With DFT-PBEsol, we obtain for GaAl3As3Sb (Cm) (-1.5% biaxial strain in the (100) plane) a cell volume per atom of 23.7 Å3/atom.